Computed values

tetragonal CsSeO₄ (I4₁/amd) by DFT-PBE (remark: doubtful) → density of electronic states g(E) within roughly 0.4 eV on either side of the Fermi level 0.804 states/eV per atom
tetragonal LiAg intermetallic (I4₁/amd), (0 0 1) slab, 6.0 Å film by PBE+D4 → vacuum work function 3.3 eV
ordered GaTe₀.₅Se₀.₅, sheet by DFT-PBE (remark: doubtful: the cell and its end members may not have kept one structure) → mixing enthalpy ΔH_mix with respect to GaSe and GaTe in the same 2D structure 8.590 meV/atom
hexagonal Sr₂TlAsI₂ (P6̄m2), neutral As-on-Tl antisite, under +0.75% of biaxial strain in the (0001) plane (on the ordered crystal's own axes), 24-atom cell, from the pure elements by SevenNet-l3i5 (machine-learned potential) → defect formation enthalpy ΔHf 2.4 eV